DFT results

Crystal; Symmetry; Case; Functional; Result
In4PAs3; Pmm2; +2.4% biaxial strain in the (001) plane, other dimensions held; PET-MAD-S 1.6 (machine-learned potential); "strain-induced change in total energy 11.92 meV/atom; average in-plane normal stress (+ tensile, − compressive) 2.739 GPa"
A15 GeNb3; -; (110)-plane biaxial strain: -1%; PET-OMat-S (machine-learned potential); "strain-induced change in total energy 2.797 meV/atom; average in-plane normal stress (+ tensile, − compressive) -2.636 GPa"
c-BN; -; (001)-plane biaxial strain: -1%; GFN1-xTB (tight binding); "strain-induced change in total energy 3.162 meV/atom; average in-plane normal stress (+ tensile, − compressive) -8.723 GPa"
SD-Li2NO2P; -; (010)-plane biaxial strain: +2%; GGA-PBEsol; "strain-induced change in total energy 4.246 meV/atom; average in-plane normal stress (+ tensile, − compressive) 3.904 GPa"
trigonal P2PbSi; P3m1; (0001)-plane biaxial strain: -0.8%; SevenNet-l3i5+D3(BJ) (machine-learned potential); "strain-induced change in total energy 0.696 meV/atom; average in-plane normal stress (+ tensile, − compressive) -0.566 GPa"
trigonal AlGa3N4; P3m1; [0001] axis strained by +1.6%, remaining dimensions unchanged; GFN1-xTB (tight binding); "strain-induced change in total energy 1.978 meV/atom; axial stress under uniaxial loading (tensile positive) 3.001 GPa"
monoclinic HfO4Zr; Pc; under uniaxial strain of +2% in the [010] direction; LDA; "strain-induced change in total energy 4.404 meV/atom; axial stress under uniaxial loading (tensile positive) 6.531 GPa"
orthorhombic O4Sn3Zn; Pmm2; +3% equibiaxial strain in (001), other strain components zero; PBE+D3; "strain-induced change in total energy 14.61 meV/atom; average in-plane normal stress (+ tensile, − compressive) 4.090 GPa"